Computed values

compound & symmetry & case & functional & remark & result \\
\hline
amorphous InGaZnO$_4$ & - & In atom (neighbours O at 2.03, 2.10, 2.12, 2.17 and 2.24 Å; nearest metal Ga at 2.96 Å; 4.79 Å from the defect) at an O vacancy (charge +1; the missing O was bonded to 1 In, 1 Ga and 2 Zn; nearest metals Ga at 1.8 Å, Zn at 2.1 Å, Zn at 2.1 Å, In at 2.7 Å and In at 3.2 Å) & LAK on r²SCAN geometries & not checked against measurements; a learned potential made the glass; the isotropic part lacks core polarization; this form is never the stable one in HSE06 & a$_{iso}$(¹¹⁵In) 47.1 MHz; principal value of A(¹¹⁵In) with the smallest magnitude 45.4 MHz; middle eigenvalue of the In-115 hyperfine matrix (ordered by magnitude) 45.5 MHz; largest-magnitude principal value of the ¹¹⁵In hyperfine tensor 50.3 MHz \\
the reaction chain-C6* → CCCC* + C2* on Si-terminated MnP-type RhSi(011) (axes b < a < c) & - & chain-C6: a chain of bare carbon atoms & r²SCAN+rVV10//rev-vdW-DF2 & not checked against measurements & reaction energy with each species adsorbed separately 0.48 eV \\
Al self-diffusion along the Σ19 (331)[1-10] symmetric tilt grain boundary in fcc Al & - & - & PBEsol & the same calculation in r2SCAN missed its lab check & activation energy for Al vacancy migration along [1$\bar{1}$0] 0.26 eV; activation energy for Al vacancy migration along [11$\bar{6}$] 0.64 eV; E$_m$ of the Al self-interstitial along [1$\bar{1}$0] 0.27 eV \\
the gas-phase reaction SbH2(NiPr2) → SbH3 + iPrN=CMe2 & - & - & transition-state theory on PBE0-D3(BJ) & not checked against measurements & common logarithm of the unimolecular rate coefficient in the high-pressure limit (s⁻¹), 200 °C -14.5; common logarithm of the unimolecular rate coefficient in the high-pressure limit (s⁻¹), 300 °C -9.6; common logarithm of the unimolecular rate coefficient in the high-pressure limit (s⁻¹), 400 °C -6.2 \\
slab model of the monoclinic HfO$_2$ (001) surface (P21/c, free-standing, 6 cation layers) & - & after replacement of 2 O with 2 NH per 26 Å² on each of the two surfaces & one-shot HSE06 on r²SCAN+rVV10 orbitals and geometries & not checked against measurements; sensitive to the arrangement of H & ionization energy shift with respect to the bare film (referenced to the bulk band edge, average of both faces) -1.95 eV \\
elementary step NH$_3$(ads) + I(ads) → NH$_2$(ads) + HI(ads) on the Al-terminated (110) surface of Al$_3$Ta & - & - & harmonic transition-state theory on RPBE//rev-vdW-DF2 & - & log10 of the reverse rate coefficient in s⁻¹ per surface site at 300 °C, for unit coverages of the reacting species 9.7 \\
gas-phase reaction Si(CH3)3(OCH3) + HOSiH2OSiH2OH → Si(CH3)3(OSiH2OSiH2OH) + CH3OH & - & second reactant: a molecular model of a pair of neighbouring silanols; surface modeled: silica & r²SCAN-D4//ωB97X-D3(BJ) & not checked against measurements & enthalpy change from reactants to products at 298 K -21.2 kJ mol⁻¹ \\
beta-Si$_3$N$_4$ & P6$_3$/m, No. 176 & (O$_{\mathrm{i}}$ + P$_{\mathrm{Si}}$) complex, charge 0, spin 1/2, about Cs symmetry, nucleus: P with 1 O at 1.49 Å and 3 N at 1.66 to 1.69 Å, part of the defect, 3.0 Å from the atom with the most spin & DD-PBE0 on HSE06 geometries & - & net spin within the atom's Voronoi cell -0.001 electrons \\
WS$_2$ & - & primary knock-on sulfur atom, 2H polytype, bonded to 3 W, 150-atom cell at 0 K, at r2SCAN+rVV10's lattice, kicked about 3° off the line of one of its bonds, towards that neighbour, 3° from pointing at a bonded neighbour, 47° from the c axis, on a line that passes 0.1 Å from the W atom 2.4 Å ahead, one trajectory after a recoil of 17.2 eV & r²SCAN molecular dynamics & - & potential energy relative to the perfect crystal at 445.18 fs 11.27 eV; potential energy relative to the perfect crystal at 662.82 fs 10.24 eV; potential energy relative to the perfect crystal at 991.93 fs 9.10 eV \\
a free-standing (100) film of 8 cation layers cut from tetragonal (P42/nmc) ZrO2 & - & indexed on a 3.6 × 3.6 × 5.2 Å cell, with 1 NH3 taken up on each face per 37 Å² cell & r²SCAN+rVV10 & not checked against measurements; it may have no barrier to the lower form; sensitive to the arrangement of H; only metastable & layer-averaged bond length for cation layer 1 (layer 1 at the face with the higher vacuum level) 2.104 Å; layer-averaged bond length for cation layer 2 (layer 1 at the face with the higher vacuum level) 2.136 Å; layer-averaged bond length for cation layer 3 (layer 1 at the face with the higher vacuum level) 2.182 Å; layer-averaged bond length for cation layer 4 (layer 1 at the face with the higher vacuum level) 2.159 Å; layer-averaged bond length for cation layer 5 (layer 1 at the face with the higher vacuum level) 2.166 Å; layer-averaged bond length for cation layer 6 (layer 1 at the face with the higher vacuum level) 2.148 Å \\
the reaction Co(CO)3(NO)(g) + 2/3 Si3H8(g) → CoSi2(s) + 3 CO(g) + 1/6 H2(g) + NH3(g) + H2O(g) & - & - & ωB97M(2) with measured sublimation enthalpies and rev-vdW-DF2's formation energy of the solid & the same calculation in ωB97M-V missed its lab check & ΔH$_r$ at 298 K -1.67 eV \\
H-decorated O vacancy near the interface of amorphous Al$_2$O$_3$ on amorphous InGa$_3$Zn$_2$O$_8$ & - & 0.3 Å into the a-InGa$_3$Zn$_2$O$_8$ from interface 1 & r2SCAN & one site in one model; includes a wider rearrangement of the stack; a lower structure may be missing; the passivant doesn't stay bonded at the defect; its depth differs with its charge; not checked against measurements & ΔE$_{pass}$ relative to H$_2$ molecules, E$_F$ at mid-gap of a-InGa$_3$Zn$_2$O$_8$ (negative = exothermic) -1.59 eV \\
4H-SiC & - & Pt$_{\mathrm{i}}$ defect, total magnetic moment 1 μB for q = +1 and 0 μB for q = 0 & HSE06 & such energies were too low in their lab check & photon energy of vertical emission on electron capture at charge +1, if radiative 1.43 eV; vertical electron photoionization energy of the defect in charge state 0 2.52 eV; vertical emission energy for radiative hole capture at charge state 0 0.62 eV; optical ionization energy (vertical) for hole detrapping from charge +1 1.71 eV \\
stepped Si(001)-(2×1) with rebonded SB steps, H-terminated except at the reaction site & - & reaction SiH3CH3(g) → SiH2CH3* + H* (dissociative adsorption) at two neighbouring rebonded atoms at a step's foot (bare Ge and bare Ge), 4.73 nm² slab cell & HSE06-D3(BJ)//r²SCAN+rVV10 & not checked against measurements & E$_{ads}$ of the unreacted molecule (negative = bound) -0.60 eV; product energy referenced to the separated reactants -2.19 eV \\
Cu3Au-type HfIr$_3$ & - & - & TASK & not checked against measurements & total Fermi surface area, summed over both spins 36.3 Å⁻²; ⟨v$_F$⟩ 6.65 ×10⁵ m/s; N(E$_F$) 0.611 states/(eV atom) \\
Co adsorbed on free-standing single-layer h-BN & - & - & r²SCAN+rVV10 & not checked against measurements & formation energy of the neutral defect relative to hcp Co 4.13 eV \\
diamond-cubic Ge & Fd-3m & interstitial Zn, net spin 1 μB at charge +1 and 0 μB at charge 0 & HSE06 & such values missed their lab check & full width at half maximum of the emission band at 0 K for electron capture at charge +1 0.03 eV; emission bandwidth at 0 K for hole capture by a center of charge 0 0.04 eV \\
the gas-phase dissociative electron attachment e⁻ + SiF2(OH) → SiF2 + OH⁻ & - & - & r²SCAN-D4//ωB97X-D3(BJ) & not checked against measurements & thermochemical threshold at 0 K 2.02 eV \\
loss of one H atom from adsorbed CCCHCC to the Al/Co-terminated CoAl(110) surface, leaving CCCCC* and H* & - & - & rev-vdW-DF2 & not checked against measurements & reaction energy with each species adsorbed separately 0.65 eV \\
Al3Y & P63/mmc & Al vacancy & r2SCAN & not checked against measurements & migration volume ΔV$_m$ along [001] 3.6 Å3; harmonic TST attempt frequency (Vineyard) for hops along c 5.8 THz; absolute value of the imaginary vibrational frequency at the transition state for the jump along the c axis 4.0 THz \\
O_i defect in amorphous In-Ga-Zn oxide, cation ratio In:Ga:Zn = 4:2:3 & - & at a site where it rests at charge 0 as a peroxide ion, with O bonded to Ga at 1.96 Å, In at 2.19 Å, and O bonded to In at 2.09 Å, Zn at 2.19 Å, In at 2.64 Å & HISS & a learned potential made the glass; not checked against measurements, and a related check on crystals missed; one site in one model; includes a lasting rearrangement of the glass & (0/−2) level's depth below the conduction band minimum 1.43 eV; (0/−2) level relative to the valence band maximum 1.88 eV \\
gas-phase reaction GeH3Ph → GeH3 + Ph & - & - & ωB97M-V//PBE0-D3(BJ) & not checked against measurements & reaction enthalpy for bond cleavage at 298 K 362.9 kJ mol⁻¹; reaction free energy at 298 K and 1 bar 316 kJ mol⁻¹; reaction free energy at 500 K and 1 bar 284 kJ mol⁻¹; reaction free energy at 700 K and 1 bar 251 kJ mol⁻¹ \\
third transition state in the aqueous cleavage of the Si-N bond of Si(NHSiH3)2(OH)-NHSiH3 (a cluster model of silicon nitride) by H3PO4 with H3O⁺ & - & 3 further explicit waters, etchant at 1 mol/L, its parts already together, associative path; at this point: Si-N breaks & B3LYP-D4/C-PCM & - & Si–N distance to the leaving group 2.682 Å; imaginary frequency magnitude 88 cm^-1 \\
tetragonal (P42/nmc) ZrO2 with uncompensated vacancies on 6.25% of the O sites & - & stress-free, Zr32O60 cell & PBEsol & not checked against measurements & mean high-frequency relative permittivity 7.09 \\
the first transition state in the aqueous oxidation of the Ge-H bond of Ge(OH)3-H by HO2⁻ & - & 3 further explicit waters, etchant at 1 mol/L, multistep oxidation; at this point: Ge-O forms & ωB97M-V/SMD//B3LYP-D4 & - & Wiberg index of the scissile Ge–H bond to the leaving group 0.86; IAO partial charge of the central Ge 1.48 e; net atomic charge of the leaving H from IAO population analysis -0.12 e; Wiberg bond index of the forming Ge–O bond 0.08 \\
gas-phase dissociative ionization e⁻ + SnEt3 → SnEt2⁺ + C2H5 + 2 e⁻ & - & - & CCSD(T)//ωB97X-D3(BJ) & not checked against measurements & thermochemical threshold at 0 K 9.02 eV \\
clean Cu(111) & - & reaction [CH3O3S]* + Ru(EtCp)2 → EtCp* + [CH3O3S]Ru(EtCp) (Ru(EtCp)2 = bis(ethylcyclopentadienyl)ruthenium) at a full inhibitor layer of methanesulfonic acid (bound by MeSO3H → CH3SO3* + ½ H2; 5.4 per nm²), 1.48 nm² supercell, gas pressure 10 Pa & transition-state theory on r²SCAN+rVV10 & not checked against measurements; a higher saddle may lie on the way; a surface atom is drawn up, over an unknown barrier; an inhibitor lifts off the surface, over an unknown barrier; from a constrained structure, not a true saddle; the reference layer relaxed to a lower form; the true top may be higher; with estimated vibrations & log10 of the net turnover frequency in s⁻¹ at 150 °C, neglecting competing reactions -41.5; log10 of the net turnover frequency in s⁻¹ at 250 °C, neglecting competing reactions -33.7; log10 of the net turnover frequency in s⁻¹ at 350 °C, neglecting competing reactions -28.3 \\
the aqueous cleavage of the Ga-As bond of Ga(OH)2(H2O)-AsH2 (a cluster model of GaAs) by H3PO4 & - & 2 further explicit waters, etchant at 1 mol/L, a path on which the metal first binds the new group & LC-ωPBE-D3(BJ)/SMD//B3LYP-D4 & this method missed its lab check; the change with temperature is unreliable; the metal has fewer neighbors than in many solids, so may react far more easily than its film; the metal may hold too few waters; ωB97M-V's barriers on metals are below measured ones & log10 of the pseudo-first-order Eyring rate constant per bond in s⁻¹ at 80 °C and 1 mol/L etchant 5.4; log10 of the pseudo-first-order Eyring rate constant per bond in s⁻¹ at 160 °C and 1 mol/L etchant 6.9 \\
PtAl & P213 & free-standing 0.42 nm diameter [111] nanowire, 8 atoms per repeat, as Al4Pt4 & r2SCAN & partly reconstructed from the ideal cut & smearing-broadened DOS(E$_F$) for an in-gap Fermi level 0.0003 states/(eV atom) \\
the reaction AlH(N(CH3)3)* → AlH* + N(CH3)3* on Al-terminated θ-CuAl2(001) & - & - & harmonic transition-state theory on rev-vdW-DF2 & this method missed its lab check on barriers & log10 k$_{fwd}$ (s⁻¹) at 200 °C 8.1; log10 k$_{fwd}$ (s⁻¹) at 300 °C 9.0; log10 k$_{fwd}$ (s⁻¹) at 400 °C 9.7; log10 of the reverse rate coefficient in s⁻¹ per surface site at 300 °C, for unit coverages of the reacting species 8.7 \\
NiSi$_2$ & Fm$\bar{3}$m, No. 225 & off-stoichiometric, +0.2 at.% Ni & RPBE + transition-state theory with r²SCAN vibrations & the same calculation in r2SCAN missed its lab check on diffusion in compounds; which defect holds an off-stoichiometry is unsure; leaves out a mechanism that could be faster & Arrhenius activation energy of the mass-transport diffusion coefficient of complete formula units (not a tracer coefficient) at 300 °C 1.74 eV; log10[D$_f$.u. (cm² s⁻¹)] for net mass transport of complete formula units, not tracer diffusion, at 100 °C -28.6; log10[D$_f$.u. (cm² s⁻¹)] for net mass transport of complete formula units, not tracer diffusion, at 300 °C -20.4; log10[D$_f$.u. (cm² s⁻¹)] for net mass transport of complete formula units, not tracer diffusion, at 400 °C -18.1 \\
O vacancy near the amorphous Hf$_{0.5}$Zr$_{0.5}$O$_2$/amorphous SiO$_2$ interface & - & site in the amorphous SiO$_2$ film, 3.1 Å off interface 1, CN = 2 (Si) & HSE06 & one site in one model & total spin magnetic moment (q = 0) 0.00 μB; shortest Si···Si separation across the vacancy, charge state 0 2.58 Å \\